Calculated properties

## Ca2CdO3 (Immm), (001) surface, 15.0 Å film
HSE06 results
calculated E$_g$ (direct): 2.587 eV